octafluorocyclobutane adsorbed on hydroxylated hexagonal La2O3(0001), with 10.0 OH per nm², coverage 0.83 per nm², intact / r2SCAN+rVV10 (remark: one of several forms of this termination; the surface is metastable, as it has a lower form; a bond of the surface opens) / shortest F(adsorbate)-La(surface) bond length: 2.94 Å / largest change in C-F bond length on adsorption: -0.012 Å